Simulation summary

SevenNet-l3i5 (machine-learned potential) gives the (100) tetragonal TiSrO3 surface (8.2 Å thick film) a surface energy γ of 1.0 J/m².
EAM (force field) gives the (110) orthorhombic NiCoFe2 surface (Pmmm, orthorhombic) (8.2 Å thick film) a surface energy γ of 1.6 J/m².
r2SCAN predicts that the (010) orthorhombic TiHf2CN2 surface (Imm2, orthorhombic) (9.0 Å thick film) (remark: doubtful: it includes the strain energy of another functional's geometry) has a surface energy γ of 1.6 J/m².
PBE predicts that the (001) surface of IrTe2 (Pa-3) (9.8 Å film) has a surface energy γ of 0.4 J/m².
PBE+D3 predicts that the (0001) rhombohedral SnInAu surface (R-3m, rhombohedral) (15.3 Å thick film) (remark: doubtful: it includes the strain energy of another functional's geometry) has a surface energy γ of 0.6 J/m².
In the lab, TiO2 (rutile, P42/mnm) shows a mean surface energy of 2.2 J/m² (surface enthalpy). PBEsol predicts that the (001) surface of TiO2(B) (C2/m) (6.3 Å film) has a surface energy γ of 0.6 J/m².
PBE gives the (110) zinc-blende GdO surface (5.7 Å thick film) (remark: not the ground state) a surface energy γ of 0.5 J/m².
PBE+D3 predicts that the (100) monoclinic Sn4CuAu3 surface (C2/m, monoclinic) (16.1 Å thick film) (remark: doubtful: it includes the strain energy of another functional's geometry) has a surface energy γ of 1.2 J/m².
PBE+D3(BJ) predicts that the (001) Ruddlesden-Popper PbBa2O4 surface (13.3 Å thick film) (remark: doubtful: it includes the strain energy of another functional's geometry) has a surface energy γ of 0.7 J/m².
PBEsol predicts that the (100) tetragonal InNi2Ti2 surface (P42/mnm, tetragonal) (13.7 Å thick film) has a surface energy γ of 2.2 J/m².
In the lab, CdO (Fm-3m) shows a mean surface energy of 0.5 J/m² (rough surface enthalpy from heat of dissolution of powder, heat of solution calorimetry). LDA predicts that the (001) surface of CdO (Fm-3m) (7.0 Å film) has a surface energy γ of 0.8 J/m².
PET-OMat-S (machine-learned potential) gives the (11-20) rhombohedral SnBaF6 surface (R-3, rhombohedral) (7.6 Å thick film) a surface energy γ of 0.2 J/m².